Computed values

According to DFT (PBEsol), Br3H4NSn (R3) has an orientationally averaged effective hole mass (harmonic average) of 0.233 m_0, a GH of 5.31 GPa, an E_VRH of 14.24 GPa, a C11 of 26.15 GPa and a C12 of 16.91 GPa. At the r2SCAN meta-GGA level, Be2Hg4Se5Te (P3m1) shows a heat of formation of -0.30 eV atom⁻¹.